r²SCAN+rVV10 gives C2/m CuAl(11-2) on P63/mmc V2AlC(10-10) a work of interfacial separation of 2.39 J m-2, a shortest distance across the interface of 2.06 angstrom and a contact potential difference Φ(CuAl) − Φ(V2AlC) of 0.0665 eV.
r²SCAN+rVV10 gives a CuAu3(100)/ZnTe(100) stack (remark: this method failed a lab check: work of separation) a work of interfacial separation of 1.43 J m-2.
r²SCAN+rVV10 gives R3m GeTe(11-20) on I-42d CdSnAs2(110) a work of interfacial separation of 0.837 J m-2, a shortest distance across the interface of 2.59 angstrom and an interface dipole of 0.183 eV.
r²SCAN+rVV10 predicts that a TbZn(100)/YP(100) stack has a work of interfacial separation of 1.79 J m-2, a shortest distance across the interface of 2.76 angstrom and a contact potential difference Φ(TbZn) − Φ(YP) of -0.928 eV.
r²SCAN+rVV10 predicts that a ZrPtGe(100)/NbRh3(100) stack has a work of interfacial separation of 4.77 J m-2, a shortest distance across the interface of 2.51 angstrom and a contact potential difference Φ(ZrPtGe) − Φ(NbRh3) of -0.980 eV.
r²SCAN+rVV10 predicts that a VFeSb(110)/GaAs(110) stack has a work of interfacial separation of 2.46 J m-2, a shortest distance across the interface of 2.31 angstrom and an interface dipole of 0.130 eV.
r²SCAN+rVV10 gives P63/mmc TiSe(10-10) on I4/mmm Ba4Sb2O(001) (remark: this method failed a lab check: work of separation) a work of interfacial separation of 0.396 J m-2.
r²SCAN+rVV10 gives a CuSe2(101)/tetragonal GeO2(100) stack (remark: this method failed a lab check: work of separation) a work of interfacial separation of 0.374 J m-2.